Simulation summary

| crystal | symmetry | functional | result |
|---|---|---|---|
| Eu₂AuAsP | Cmc2₁, orthorhombic | PBE+U | average volume per atom 26.5 Å³ per atom |
| ScPb₂TaO₆ | Amm2, orthorhombic | PBEsol | bulk modulus K 120 GPa |
| CaVAsBr | Pmm2, orthorhombic | PBEsol | crystal density 4.245 g cm⁻³; ⟨dNN⟩ 2.585 Å; lattice parameter a 4.562 Å; unit-cell parameter b 5.082 Å; lattice parameter c 4.149 Å; average distance from the V site to its 6 nearest neighbors 2.965 Å |
| LiPt₆Pd | P4/mmm, tetragonal | PBE | calculated electronic band gap 0.00 eV |